| formula | case | method | remark | result |
|---|---|---|---|---|
| bare TiN(100) surface | reaction [C7H8N]* + Ru(EtCp)2 → EtCp* + [C7H8N]Ru(EtCp) (Ru(EtCp)2 = bis(ethylcyclopentadienyl)ruthenium) at a full inhibitor layer of p-toluidine (bound by toluidine → C7H8N* + ½ H2; 5.6 per nm²), 1.78 nm² supercell | optB88-vdW//r²SCAN+rVV10 | not checked against measurements; a surface atom is drawn up, over an unknown barrier; an inhibitor lifts off the surface, over an unknown barrier; from a constrained structure, not a true saddle; its electronic state is in doubt | energy of the transition state with respect to the separated reactants 7.80 eV; activation barrier from the adsorbed state 8.55 eV |
| (110)-oriented W with a (2×1) superstructure of O in threefold hollows (one O per two surface W atoms) | reaction HfCl4 → HfCl3* + Cl* at a full inhibitor layer of (dimethylamino)trimethylsilane (bound by SiMe3(NMe2) → SiC3H9* + C2H6N*; 1.2 per nm²), less one molecule per cell,, 1.70 nm² supercell | r²SCAN+rVV10 | not checked against measurements | energy of the transition state with respect to the separated reactants -2.16 eV; activation barrier from the adsorbed state 0.10 eV; reaction energy to the adsorbed products, relative to the separated reactants -2.27 eV |
| pristine Ru(0001) | reaction RuO4 → RuO3* + O* at a full inhibitor layer of octylphosphonic acid (bound by OctPO3H2 → PC8H18O3* + ½ H2; 5.7 per nm²), 1.57 nm² supercell | optB88-vdW//r²SCAN+rVV10 | not checked against measurements; its electronic state is in doubt; the top may be a constrained point on the way into the layer | energy of the transition state with respect to the separated reactants 2.09 eV; ΔETS, inhibited minus uninhibited surface, each at its best site 6.66 eV |
| amorphous HfO2 surface bearing 6.7 OH groups per nm² | reaction O-H* + Hf(MeCp)2Me(OMe) → O-Hf(MeCp)2Me* + MeOH (Hf(MeCp)2Me(OMe) = methoxo(methyl)bis(methylcyclopentadienyl)hafnium) at a full inhibitor layer of ethanol (bound by EtOH + OH* → C2H5O* + H2O; 5.9 per nm²), 1.19 nm² supercell | optB88-vdW//r²SCAN+rVV10 | not checked against measurements; a surface atom is drawn up, over an unknown barrier; an unconfirmed saddle; one patch of a glass that a learned potential made | energy of the transition state with respect to the separated reactants 1.69 eV; activation barrier from the adsorbed state 2.83 eV; ΔETS, inhibited minus uninhibited surface, each at its best site 2.46 eV |
| pristine Cu(111) | reaction Mo(PhEt)2 → MoC8H10* + C8H10* (Mo(PhEt)2 = bis(ethylbenzene)molybdenum), 1.48 nm² supercell | RPBE//r²SCAN+rVV10 | r2SCAN+rVV10 missed its lab check on barriers; a structure isn't fully relaxed; the path was followed in a higher electronic state; the saddle may be that of another motion | energy of the transition state with respect to the separated reactants 2.48 eV |
| amorphous SiO2 surface bearing 4.1 OH groups per nm² | reaction O-H* + RuCpEt(CO)2 → O-Ru(C5H5)(CO)2* + C2H6 (RuCpEt(CO)2 = dicarbonyl(cyclopentadienyl)(ethyl)ruthenium) at a full inhibitor layer of bis(dimethylamino)dimethylsilane (bound by SiMe2(NMe2)2 + H* → SiC4H12N* + C2H7N; 2.1 per nm²), 1.45 nm² supercell | rev-vdW-DF2//r²SCAN+rVV10 | not checked against measurements; a structure isn't fully relaxed; from a constrained structure, not a true saddle; one patch of a glass that a learned potential made; the slab has a lower form | energy of the transition state with respect to the separated reactants 3.05 eV; activation barrier from the adsorbed state 3.77 eV; ΔETS, inhibited minus uninhibited surface, each at its best site 2.91 eV |